HSEsol gives BeIn₁₅As₁₅Se (space group R3m) a D_calc of 5.67 g/cm^3 and an energy above the convex hull of competing phases of 27 meV atom⁻¹.
DFT-r2SCAN gives Er₅Pd₂Cu₂ (space group I4/mmm) a D_calc of 10.16 g/cm^3, an energy above the convex hull of competing phases of 40 meV atom⁻¹ and a density of states at the Fermi energy of 0.54 per eV per atom.
In the lab, LiCa4B3N6 (Im-3m) shows a density of 2.615 g/cm³ (cubic, X-ray density). DFT-r2SCAN gives LiCa4B3N6 (space group Im-3m) a D_calc of 2.65 g/cm^3, an energy above the convex hull of competing phases of -41 meV atom⁻¹ and a cohesive energy (E_coh) of 5.43 eV atom⁻¹.
DFT-r2SCAN gives CrZr₁₅O₆N₁₈ (space group R3) a D_calc of 5.69 g/cm^3, an energy above the convex hull of competing phases of 88 meV atom⁻¹ and a cohesive energy (E_coh) of 6.88 eV atom⁻¹.